Computed values

Q: What does BLYP give for CoCuAl₂ (P4/mmm)?
A: The magnetic moment is 0.10 μ_B/atom.